TiZr$_3$Hf$_4$ (Pmn2$_1$, No. 31), (1 1 0) surface plane, 10.6 Å slab by r²SCAN+SOC -> work function φ 3.58 eV
W$_2$O$_3$I$_4$ (C2/m, No. 12), 2D sheet, 2-layer slab by rVV10 -> work function φ 4.83 eV
Bi$_2$PtSr$_6$ (P$\bar{6}$2m, No. 189), (10$\bar{1}$0) surface plane, 7.6 Å slab by HSE06 -> work function φ 2.57 eV
CaNiGa2 (Cmcm), (001) surface, 17.2 Å film by HSE06 -> work function φ 4.05 eV
TaTiSi, (100)-oriented film, approximately 11 Å thick, indexed in the ordered unit cell, with Zr on the outermost Ti sites by HSE06 -> work function φ 3.92 eV
InAgLaSr (F$\bar{4}$3m, No. 216), (1 1 0) surface plane, 8.2 Å slab by r2SCAN -> work function φ 3.14 eV
Pd7Ni5, (100) film, about 11 Å thick by HSE06 -> work function φ 4.67 eV
Pd4Cu5 (I4/mmm), (110) surface, 11.3 Å film by HISS -> work function φ 4.66 eV
IrGe (Pnma), (110) surface, 6.0 Å film by HSE03 -> work function φ 4.72 eV
Sn$_2$NiAuPd (P3m1, No. 156), (11$\bar{2}$0) surface plane, 8.7 Å slab by r2SCAN -> work function φ 4.61 eV
Zn$_5$CuHf$_6$ (Immm, No. 71), (0 0 1) surface plane, 20.7 Å slab by HSE06 -> work function φ 4.41 eV
MnZr$_4$ (I4/m, No. 87), (1 0 1) surface plane, 8.9 Å slab by vdW-DF-C09 -> work function φ 2.68 eV
Al$_3$Ni$_2$Ru$_3$Ti$_2$ (P4mm, No. 99), (1 1 0) surface plane, 4.3 Å slab by r2SCAN -> work function φ 4.61 eV
La$_3$GeS$_2$ (Immm, No. 71), (0 0 1) surface plane, 6.3 Å slab by LDA -> work function φ 2.64 eV
Au4CuGa (Cmmm), (010) surface, 16.3 Å film by r²SCAN+D3(BJ)-ATM -> work function φ 4.85 eV
BiNiTe (P3m1, No. 156), (11$\bar{2}$0) surface plane, 12.0 Å slab by LDA -> work function φ 4.81 eV